TaSi2 (tantalum disilicide) in No. 180, freestanding 1.13 nm (10-11) film, 29-layer slab, Si-terminated on both sides, outermost Si–Si interlayer spacing 0.67 Å before relaxation by DFT-r2SCAN (remark: not checked against measurements) → E − E_bulk per atom (0 K, μ of excess atoms set to that of diamond-cubic Si) 0.338 eV atom⁻¹, nominal-area surface energy γ (0 K, excess atoms at the chemical potential of bulk Si in the diamond structure) 2.11 J/m^2